Calculated properties

At the r2SCAN+rVV10 level, amorphous Si0.57Sr0.35Al0.08O0.873N0.491 (remark: a learned potential made the glass) shows a harmonic heat capacity (100 K) of 0.225 J/(g K), a harmonic heat capacity (150 K) of 0.334 J/(g K), a harmonic heat capacity (200 K) of 0.423 J/(g K), a harmonic heat capacity (250 K) of 0.497 J/(g K), a harmonic heat capacity (300 K) of 0.556 J/(g K) and a harmonic heat capacity (400 K) of 0.643 J/(g K).

At the r²SCAN level, amorphous W54Ta38Ir8 (remark: a learned potential made the glass; some cells are partly ordered) shows a harmonic heat capacity (500 K) of 0.134 J/(g K) and a harmonic heat capacity (600 K) of 0.135 J/(g K).

At the r2SCAN+rVV10 level, amorphous Ge45Te50Se5 (remark: a learned potential made the glass) shows a harmonic heat capacity (100 K) of 0.195 J/(g K), a harmonic heat capacity (150 K) of 0.221 J/(g K), a harmonic heat capacity (200 K) of 0.232 J/(g K), a harmonic heat capacity (250 K) of 0.238 J/(g K), a harmonic heat capacity (300 K) of 0.241 J/(g K) and a harmonic heat capacity (400 K) of 0.244 J/(g K).

At the r2SCAN+rVV10 level, amorphous Si0.42Al0.23Zr0.23B0.12O0.838N0.658 (remark: a learned potential made the glass) shows a harmonic heat capacity (100 K) of 0.194 J/(g K), a harmonic heat capacity (150 K) of 0.324 J/(g K), a harmonic heat capacity (200 K) of 0.437 J/(g K), a harmonic heat capacity (250 K) of 0.532 J/(g K), a harmonic heat capacity (300 K) of 0.610 J/(g K) and a harmonic heat capacity (400 K) of 0.723 J/(g K).

At the r2SCAN+rVV10 level, amorphous 81.8SnO2–10.5In2O3–7.7SiO2 (mol%) (remark: a learned potential made the glass) shows a harmonic heat capacity (500 K) of 0.453 J/(g K) and a harmonic heat capacity (600 K) of 0.469 J/(g K).

At the r2SCAN+rVV10 level, amorphous Si21.5Al8.4B8.4O48N13.6 (remark: a learned potential made the glass) shows a harmonic heat capacity (500 K) of 1.02 J/(g K) and a harmonic heat capacity (600 K) of 1.09 J/(g K).

At the r2SCAN+rVV10 level, amorphous Ge14Te34Se30S22 (remark: a learned potential made the glass) shows a harmonic heat capacity (100 K) of 0.205 J/(g K), a harmonic heat capacity (150 K) of 0.241 J/(g K), a harmonic heat capacity (200 K) of 0.261 J/(g K), a harmonic heat capacity (250 K) of 0.272 J/(g K), a harmonic heat capacity (300 K) of 0.278 J/(g K) and a harmonic heat capacity (400 K) of 0.286 J/(g K).

At the r2SCAN+rVV10 level, amorphous Si69Ca31 oxynitride with 50% N (remark: a learned potential made the glass) shows a harmonic heat capacity (500 K) of 0.913 J/(g K) and a harmonic heat capacity (600 K) of 0.966 J/(g K).

At the r2SCAN+rVV10 level, amorphous 79ZrO2–21TiO2 (mol%) (remark: a learned potential made the glass) shows a harmonic heat capacity (100 K) of 0.182 J/(g K), a harmonic heat capacity (150 K) of 0.293 J/(g K), a harmonic heat capacity (200 K) of 0.381 J/(g K), a harmonic heat capacity (250 K) of 0.445 J/(g K), a harmonic heat capacity (300 K) of 0.492 J/(g K) and a harmonic heat capacity (400 K) of 0.551 J/(g K).

According to r2SCAN+rVV10, amorphous 77Nb2O5–23SiO2 (mol%) (remark: a learned potential made the glass; the cells have voids) has a harmonic heat capacity (100 K) of 0.206 J/(g K), a harmonic heat capacity (150 K) of 0.311 J/(g K), a harmonic heat capacity (200 K) of 0.392 J/(g K), a harmonic heat capacity (250 K) of 0.454 J/(g K), a harmonic heat capacity (300 K) of 0.501 J/(g K) and a harmonic heat capacity (400 K) of 0.564 J/(g K).

According to r2SCAN+rVV10, amorphous Al65Hf19La16 oxide (remark: a learned potential made the glass) has a harmonic heat capacity (100 K) of 0.165 J/(g K), a harmonic heat capacity (150 K) of 0.261 J/(g K), a harmonic heat capacity (200 K) of 0.342 J/(g K), a harmonic heat capacity (250 K) of 0.406 J/(g K), a harmonic heat capacity (300 K) of 0.455 J/(g K) and a harmonic heat capacity (400 K) of 0.521 J/(g K).

According to r2SCAN+rVV10, amorphous 75.8SnO2–24.2In2O3 (mol%) (remark: a learned potential made the glass) has a harmonic heat capacity (100 K) of 0.158 J/(g K), a harmonic heat capacity (150 K) of 0.233 J/(g K), a harmonic heat capacity (200 K) of 0.292 J/(g K), a harmonic heat capacity (250 K) of 0.335 J/(g K), a harmonic heat capacity (300 K) of 0.367 J/(g K) and a harmonic heat capacity (400 K) of 0.407 J/(g K).

According to r²SCAN, amorphous Fe58B26Zr11Mo5 (remark: a learned potential made the glass) has a harmonic heat capacity (100 K) of 0.214 J/(g K), a harmonic heat capacity (150 K) of 0.304 J/(g K), a harmonic heat capacity (200 K) of 0.360 J/(g K), a harmonic heat capacity (250 K) of 0.397 J/(g K), a harmonic heat capacity (300 K) of 0.421 J/(g K) and a harmonic heat capacity (400 K) of 0.451 J/(g K).

At the r2SCAN+rVV10 level, amorphous Ge37Sb5Se58 (remark: a learned potential made the glass) shows a harmonic heat capacity (500 K) of 0.311 J/(g K) and a harmonic heat capacity (600 K) of 0.313 J/(g K).

According to r2SCAN+rVV10, amorphous 42.2La2O3–19.8Al2O3–27.6ZrO2–10.3Sc2O3 (mol%) (remark: a learned potential made the glass) has a harmonic heat capacity (500 K) of 0.487 J/(g K) and a harmonic heat capacity (600 K) of 0.501 J/(g K).

According to r2SCAN+rVV10, amorphous Ge28Sb19Se27Te26 (remark: a learned potential made the glass) has a harmonic heat capacity (500 K) of 0.251 J/(g K) and a harmonic heat capacity (600 K) of 0.252 J/(g K).